Q: What does vdW-DF3-opt1 give for ScAuZn2 in Fm-3m (remark: doubtful: it includes the strain energy of another functional's geometry)?
A: The energy of formation is -0.50 eV/atom.